Computed values

Within rev-vdW-DF2, atomic O on the Si/Ti-terminated C54-TiSi2(131) surface (axes a < b < c, 1.4 O atoms/nm², most stable site) is found to have a signed vertical distance of O above the clean slab's top atoms of 0.85 Å, a shortest O–Si distance of 1.71 Å, a shortest O–Ti distance of 2.05 Å and a Bader net atomic charge Q(O) of -1.42 e.